First-principles data

ScPdCuSn(110) slab (space group F-43m, No. 216), film 4.5 angstroms in thickness by HSEsol => calculated VBM–CBM gap 0.00 eV
gray tin (Sn), Pb at a substitutional site, on 1 of 32 sublattice sites by r²SCAN => ΔE_sub 0.28 eV
Ca2ScTaO6 (space group Fm-3m) by LDA (VWN) => hole effective mass (harmonic mean over directions) 1.260 m_0
ScZn2Ga2 (space group I4/mmm), (100) surface, 3.9 Å film by r²SCAN => average DOS within approximately ±0.2 eV of the Fermi level 0.428 states/eV per atom
RuPtNi₂Al₄ (space group P4/mmm, No. 123), neutral Ni monovacancy (site 1 of 2), pure-element reservoirs, 32-atom supercell by r²SCAN => defect formation energy 0.69 eV
Co7Ge2Si2 (space group P3m1), neutral Si vacancy (8-fold site), 33-atom cell, from the pure elements by HSE (remark: doubtful: it includes the strain energy of another functional's geometry) => defect formation energy -0.48 eV
Ir₈Cu(100) slab (space group I4/mmm, No. 139), film 12.1 angstroms in thickness by BEEF-vdW => workfunction 5.15 eV
MgSO4 (space group F-43m) by SCAN0 => calculated VBM–CBM gap 8.22 eV
Cu₂Cr₃SbSe₈ (space group R-3m, No. 166), neutral H in an interstitial position, pure-element reservoirs, 28-atom supercell by r²SCAN (remark: doubtful: it includes the strain energy of another functional's geometry) => defect formation energy 0.88 eV
Y₂NiGe₂ (space group C2/m, No. 12) by WC => average DOS within approximately ±0.4 eV of the Fermi level 0.650 states/eV per atom
YCu₄ (space group Fmmm, No. 69), Sc incorporated on the Y sublattice, on 1 of 6 sublattice sites by r²SCAN => lattice parameter along the a axis 4.461 Å, cell length b 8.189 Å, c lattice constant 8.213 Å, mean dopant–neighbour distance over the 16 closest atoms 2.923 Å, relative variation of the volume per atom -1.371 %
Be₂Zn₃SSe₄(010) slab (space group Cm, No. 8), film 7.6 angstroms in thickness by HSE => electron affinity (EA) 2.89 eV
MnFeB₂(010) slab (space group Amm2, No. 38), film 5.8 angstroms in thickness by r2SCAN+rVV10 => magnetic moment per atom 1.20 μB/atom
ordered Sn₀.₃Ge₀.₆Si₀.₁ (space group Cm, No. 8), C incorporated on the Ge sublattice (site 2 of 6), on 1 of 18 sublattice sites by optPBE-vdW => ΔE_sub 2.31 eV
ordered BaSn₂.₇₅Ge₀.₂₅ (space group Imm2, No. 44) by r²SCAN => S-wave velocity of the polycrystalline material 1.934 km s⁻¹, Debye characteristic temperature from elastic data 203.0 K
B2 VRu, Lu incorporated on the vanadium sublattice, 6.25% Lu substitution by GGA-PBEsol => average DOS within approximately ±0.4 eV of the Fermi level 1.405 states/eV per atom
TiNb₂Cu (space group P4mm, No. 99), neutral H in an interstitial position, supercell of 32 atoms by r²SCAN => largest displacement magnitude among host-lattice atoms 0.091 Å
Y₂FeGa₆(111) slab (space group Fm-3m, No. 225), film 4.9 angstroms in thickness by HSE => workfunction 4.12 eV
BaFe₂B₂O₇ (space group R32, No. 155) by r²SCAN (remark: not the ground state) => largest single-site spin moment (m_max) 4.082 Bohr magnetons
Ca₃PClIBr (space group Pmmm, No. 47) by r2SCANh (remark: doubtful: the cell and its end members may not have kept one structure) => mixing enthalpy with respect to P4/mmm Ca₃PClBr₂ and P4/mmm Ca₃PClI₂ 4.120 meV per atom
Ru₆IrAg (space group P4/mmm, No. 123), neutral Ru on the Ag site, supercell of 32 atoms by HSE => average DOS within approximately ±0.4 eV of the Fermi level 0.841 states/eV per atom
SrMgSi(100) slab (space group Pnma, No. 62), film 3.9 angstroms in thickness by HSE (remark: doubtful) => workfunction 3.08 eV
Bi2S3 (space group P-1), neutral Bi vacancy (site 3 of 3), 30-atom cell, S-rich by r2SCAN+D4 => defect formation energy 1.85 eV
Sc₃CoZn₂ (space group P4/mmm, No. 123) by HISS => calculated VBM–CBM gap 0.00 eV
CsLi2YBr6 (space group P1), neutral Br vacancy (site 4 of 6), 30-atom cell by LDA => net magnetic moment of the simulation cell (spin only) 1 Bohr magnetons, largest single-site spin moment (m_max) 0.634 Bohr magnetons
Ca3ZnIn4N4 (space group I4mm) by AM05 (remark: doubtful: it includes the strain energy of another functional's geometry) => mixing enthalpy with respect to P4/nmm CaInN and P4/nmm ZnInN 54.95 meV per atom
Mn₂Fe₄Ni (space group R-3m, No. 166) by GGA-PBEsol => mean atomic volume 10.1 Å³/atom
CuZnBi(110) slab (space group F-43m, No. 216), film 6.6 angstroms in thickness by r2SCAN+SOC => average DOS within approximately ±0.2 eV of the Fermi level 0.261 states/eV per atom
Ta6RhPt5 (space group Immm), neutral Ta vacancy (next to 7 Pt, 1 Rh and 4 Ta), 36-atom cell by r2SCAN+SOC => average DOS within approximately ±0.4 eV of the Fermi level 0.613 states/eV per atom
ordered Hf₀.₅Ti₀.₅As₀.₅P₀.₅ (space group P-3m1, No. 164) by HISS => average DOS within approximately ±0.4 eV of the Fermi level 0.231 states/eV per atom
SrLaFeSnO6 (space group Pc), Zn substituting for Fe, 1 in 4 by DD-RSH-CAM (remark: not the ground state) => calculated max. energy gap near EF 4.777 eV, calculated ε(lowest unoccupied) − ε(highest occupied) 0.000 eV, net magnetic moment of the simulation cell (spin only) 14 Bohr magnetons, largest single-site spin moment (m_max) 4.340 Bohr magnetons
Mo₂GaC MAX phase (space group P6₃/mmc, No. 194) by GGA-PBEsol => mean atomic volume 13.0 Å³/atom